DFT results

As4Se3S3, two-dimensional crystal; HSEsol (remark: doubtful: it includes the strain energy of another functional's geometry); mixing energy relative to isostructural As2Se3 and As2S3 sheets: 2.167 meV atom⁻¹